Q: What does transition-state theory on rev-vdW-DF2//r2SCAN+rVV10 give for the reaction C5H14NSi* + H2 → SiMe3(NMe2) + H* at a full inhibitor layer of (dimethylamino)trimethylsilane (bound by SiMe3(NMe2) → SiC5H14N* + ½ H2; 2.0 per nm²) on bare Mo(110) (1.54 nm² cell, gas at 10 Pa) (remark: r2SCAN+rVV10 missed its lab check on layers' densities and losses)?
A: The Arrhenius activation energy of the reaction from the adsorbed state at 250 °C is 0.20 eV, the log10 of the first-order rate constant for reaction of the adsorbed species, in s⁻¹, at 250 °C is 10.4, the base-10 logarithm of the reverse rate coefficient in s⁻¹ at 250 °C is 7.7, the Arrhenius-form activation energy for release of the gaseous product from the surface at 250 °C is 0.86 eV, the lg(k_des/s⁻¹) for gaseous product desorption, T = 250 °C is 10.2 and the log10 of the fraction of impinging molecules that react at 250 °C is -3.6.

Task: estimate the transition-state theory on HSE06-D3(BJ)//r2SCAN+rVV10 result for the reaction Hf(NMe2)4 → HfC8H24N4(H)* (in which the surface's O-H bond parts, with what it took from the surface in brackets; Hf(NMe2)4 = tetrakis(dimethylamido)hafnium) at a full inhibitor layer of 1,2,4-triazole (bound by triazole + OH* → C2H2N3* + H2O; 4.2 per nm²) on amorphous HfO2 film surface with an areal OH density of 6.7/nm² (1.19 nm² periodic slab, gas held at 10 Pa) (remark: not checked against measurements; one patch of a glass that a learned potential made; with estimated vibrations).
Answer: Arrhenius activation energy of the reaction from the adsorbed state at 250 °C 0.63 eV, log10 of the first-order rate constant for reaction of the adsorbed species, in s⁻¹, at 250 °C 7.0, base-10 logarithm of the reverse rate coefficient in s⁻¹ at 250 °C 4.7 and log10 of the forward rate per site in s⁻¹ at 250 °C, ignoring the reverse reaction 1.3

Task: estimate the transition-state theory on rev-vdW-DF2//r2SCAN+rVV10 result for the reaction O-H* + Ru(EtCp)(dmpd) → O-Ru(EtCp)* + Hdmpd (Ru(EtCp)(dmpd) = (2,4-dimethylpentadienyl)(ethylcyclopentadienyl)ruthenium) on amorphous Ta2O5 with 4.7 OH per nm² (1.27 nm² cell, gas at 10 Pa) (remark: this method missed its lab check on sticking probabilities; a lower path may exist; one patch of a glass that a learned potential made; the saddle may be that of another motion; the slab has a lower form; with estimated vibrations).
Answer: Arrhenius activation energy of the reaction from the adsorbed state at 250 °C 0.71 eV, log10 of the first-order rate constant for reaction of the adsorbed species, in s⁻¹, at 250 °C 6.0, base-10 logarithm of the reverse rate coefficient in s⁻¹ at 250 °C 10.6 and log10 of the forward rate per site in s⁻¹ at 250 °C, ignoring the reverse reaction 2.0

Task: estimate the transition-state theory on r2SCAN+rVV10 result for the reaction O-H* + MoO2Cl2 → O-MoO2Cl* + HCl at a full inhibitor layer of trimethoxy(propyl)silane (bound by Si(nPr)(OMe)3 + H* → SiC5H13O2* + CH4O; 2.3 per nm²), less one molecule per cell, on hydroxylated m-ZrO2(-111) surface (4.5 bridging OH/nm²) (1.33 nm² periodic slab, gas held at 10 Pa) (remark: not checked against measurements; an unconfirmed saddle; with estimated vibrations).
Answer: Arrhenius activation energy of the reaction from the adsorbed state at 400 °C 0.57 eV, log10 of the forward prefactor in s⁻¹ at 400 °C, with the adsorbed state as the initial state 13.2, log10 of the first-order rate constant for reaction of the adsorbed species, in s⁻¹, at 400 °C 9.0, base-10 logarithm of the reverse rate coefficient in s⁻¹ at 400 °C 8.5 and log10 of the fraction of impinging molecules that react at 400 °C 0.0

Q: What does transition-state theory on optB88-vdW//r2SCAN+rVV10 give for the reaction N-H* + MoO2Cl2 → N-MoO2Cl* + HCl at a full inhibitor layer of 1,2,4-triazole (bound by triazole + NH2* → C2H2N3* + NH3; 3.4 per nm²), less one molecule per cell, on amorphous Si3N4 with surface densities of 4.3 NH2 and 4.3 NH per nm² (1.16 nm² periodic slab, gas held at 10 Pa) (remark: not checked against measurements; its edge-sharing tetrahedra may be unusually reactive; one patch of a glass that a learned potential made; the slab has a lower form; with estimated vibrations)?
A: The Arrhenius activation energy of the reaction from the adsorbed state at 400 °C is 1.69 eV, the log10 of the first-order rate constant for reaction of the adsorbed species, in s⁻¹, at 400 °C is 0.6, the base-10 logarithm of the reverse rate coefficient in s⁻¹ at 400 °C is 11.7 and the log10 of the fraction of impinging molecules that react at 400 °C is -6.7.

Task: estimate the transition-state theory on r2SCAN+rVV10 result for the reaction O-H* + MoF6 → O-MoF5* + HF at a full inhibitor layer of (dimethylamino)trimethylsilane (bound by SiMe3(NMe2) + H* → SiC3H9* + C2H7N; 2.8 per nm²), less one molecule per cell, on amorphous SiO2 film surface with an areal OH density of 4.1/nm² (1.45 nm² periodic slab, gas held at 10 Pa) (remark: not checked against measurements; one patch of a glass that a learned potential made; the slab has a lower form; with estimated vibrations).
Answer: Arrhenius activation energy of the reaction from the adsorbed state at 400 °C 0.83 eV, log10 of the forward prefactor in s⁻¹ at 400 °C, with the adsorbed state as the initial state 11.2, log10 of the first-order rate constant for reaction of the adsorbed species, in s⁻¹, at 400 °C 5.0, base-10 logarithm of the reverse rate coefficient in s⁻¹ at 400 °C 7.7 and log10 of the fraction of impinging molecules that react at 400 °C -8.3

Task: estimate the transition-state theory on optB88-vdW//r2SCAN+rVV10 result for the reaction RuCp2 → Ru(C5H5)* + C5H5* (RuCp2 = bis(cyclopentadienyl)ruthenium) on clean platinum (111) surface (1.07 nm² periodic slab, gas held at 10 Pa) (remark: r2SCAN+rVV10 missed its lab check on sticking probabilities; a higher saddle may lie on the way; crowded by its periodic images; its electronic state is in doubt; the adsorbed molecule has a nearly broken bond).
Answer: Arrhenius activation energy of the reaction from the adsorbed state at 250 °C 0.16 eV and log10 of the first-order rate constant for reaction of the adsorbed species, in s⁻¹, at 250 °C 12.1

Q: What does transition-state theory on r2SCAN+rVV10 give for the reaction [C5H7O2]* + Ru(PhEt)(Et-chd) → [C5H7O2]Ru(PhEt)* + Et-chd (Ru(PhEt)(Et-chd) = (1-ethyl-1,4-cyclohexadiene)(ethylbenzene)ruthenium) at a full inhibitor layer of acetylacetone (enol) (bound by Hacac → C5H7O2* + ½ H2; 2.5 per nm²), less one molecule per cell, on clean ruthenium (0001) surface (1.57 nm² periodic slab, gas held at 10 Pa) (remark: not checked against measurements; from a constrained structure, not a true saddle; the constraint may raise the top; the true top may be higher; with estimated vibrations)?
A: The Arrhenius activation energy of the reaction from the adsorbed state at 250 °C is 2.24 eV, the log10 of the forward prefactor in s⁻¹ at 250 °C, with the adsorbed state as the initial state is 15.0, the log10 of the first-order rate constant for reaction of the adsorbed species, in s⁻¹, at 250 °C is -6.6 and the log10 of the fraction of impinging molecules that react at 250 °C is -14.4.

Q: What does transition-state theory on rev-vdW-DF2//r2SCAN+rVV10 give for the reaction benzaldehyde → C7H5O* + H* (by C-H scission, on the surface's metal atoms) on clean TiN(100) (1.16 nm² periodic slab, gas held at 10 Pa) (remark: this method missed its lab check on sticking probabilities)?
A: The Arrhenius activation energy of the reaction from the adsorbed state at 250 °C is 1.78 eV, the log10 of the first-order rate constant for reaction of the adsorbed species, in s⁻¹, at 250 °C is -3.5 and the log10 of the fraction of impinging molecules that react at 250 °C is -5.1.

Task: estimate the transition-state theory on rev-vdW-DF2//r2SCAN+rVV10 result for the reaction Ru(tmm)(CO)3 → C7H5O3Ru* + H* (by C-H scission; Ru(tmm)(CO)3 = tricarbonyl(trimethylenemethane)ruthenium) at a full inhibitor layer of pyridine (bound by pyridine → C5H4N* + ½ H2; 4.7 per nm²), less one molecule per cell, on clean tungsten (110) surface (1.48 nm² periodic slab, gas held at 10 Pa) (remark: not checked against measurements; from a constrained structure, not a true saddle; the inhibitors move aside, over an unknown barrier; the top may be a constrained point on the way into the layer; with estimated vibrations).
Answer: Arrhenius activation energy of the reaction from the adsorbed state at 250 °C 0.83 eV, log10 of the first-order rate constant for reaction of the adsorbed species, in s⁻¹, at 250 °C 2.5, base-10 logarithm of the reverse rate coefficient in s⁻¹ at 250 °C 1.9 and log10 of the fraction of impinging molecules that react at 250 °C -9.7

Task: estimate the transition-state theory on r2SCAN+rVV10 result for the reaction C2H5O* + H2O → EtOH + OH* at a full inhibitor layer of ethanol (bound by EtOH + OH* → C2H5O* + H2O; 4.1 per nm²) on amorphous TiO2 film surface with an areal OH density of 4.1/nm² (1.46 nm² periodic slab, gas held at 10 Pa) (remark: this method missed its lab check on layers' densities and losses; one patch of a glass that a learned potential made).
Answer: Arrhenius activation energy of the reaction from the adsorbed state at 250 °C 0.71 eV, log10 of the forward prefactor in s⁻¹ at 250 °C, with the adsorbed state as the initial state 12.8, log10 of the first-order rate constant for reaction of the adsorbed species, in s⁻¹, at 250 °C 5.9, base-10 logarithm of the reverse rate coefficient in s⁻¹ at 250 °C 10.7, Arrhenius-form activation energy for release of the gaseous product from the surface at 250 °C 0.62 eV and log10 of the prefactor of desorption of the gaseous product in s⁻¹ at 250 °C 17.6

Q: What does transition-state theory on r2SCAN+rVV10 give for the reaction O-H* + MoCl5 → O-MoCl4* + HCl at a full inhibitor layer of bis(dimethylamino)dimethylsilane (bound by SiMe2(NMe2)2 + H* → SiC4H12N* + C2H7N; 1.8 per nm²) on amorphous Al2O3 film surface with an areal OH density of 7.2/nm² (1.11 nm² periodic slab, gas held at 10 Pa) (remark: not checked against measurements; from a constrained structure, not a true saddle; one patch of a glass that a learned potential made; the slab has a lower form; the top may be a constrained point on the way into the layer; with estimated vibrations)?
A: The Arrhenius activation energy of the reaction from the adsorbed state at 400 °C is 0.27 eV, the log10 of the forward prefactor in s⁻¹ at 400 °C, with the adsorbed state as the initial state is 12.2, the log10 of the first-order rate constant for reaction of the adsorbed species, in s⁻¹, at 400 °C is 10.2, the base-10 logarithm of the reverse rate coefficient in s⁻¹ at 400 °C is 9.4 and the log10 of the fraction of impinging molecules that react at 400 °C is -2.4.

Task: estimate the transition-state theory on rev-vdW-DF2//r2SCAN+rVV10 result for the reaction [C4H9O3P]H* + MoCl5 → [C4H9O3P]MoCl4* + HCl at a full inhibitor layer of butylphosphonic acid (bound by BuPO3H2 → PC4H10O3* + ½ H2; 5.4 per nm²) on clean copper (111) surface (1.48 nm² periodic slab, gas held at 10 Pa) (remark: not checked against measurements; from a constrained structure, not a true saddle; the adsorbed precursor is ionized, so this holds only at about one per cell; with estimated vibrations).
Answer: Arrhenius activation energy of the reaction from the adsorbed state at 400 °C 3.76 eV and log10 of the first-order rate constant for reaction of the adsorbed species, in s⁻¹, at 400 °C -15.4

Task: estimate the transition-state theory on r2SCAN+rVV10 result for the reaction Ru(tmm)(CO)2* + H2 → Ru(tmm)(CO)2(H2) (which leaves the surface) on AlN(0001), with NH2 on three in four of the top Al atoms and NH3 on the rest, carrying the product of Ru(tmm)(CO)3 → Ru(tmm)(CO)2* + CO (1.00 nm² cell, gas at 10 Pa) (remark: not checked against measurements; the polar slab has an unscreened field; the precursor's own reaction is doubtful).
Answer: Arrhenius activation energy of the reaction from the adsorbed state at 250 °C 0.82 eV, log10 of the forward prefactor in s⁻¹ at 250 °C, with the adsorbed state as the initial state 12.0, log10 of the first-order rate constant for reaction of the adsorbed species, in s⁻¹, at 250 °C 4.1, base-10 logarithm of the reverse rate coefficient in s⁻¹ at 250 °C 6.4 and log10 of the fraction of impinging molecules that react at 250 °C -8.3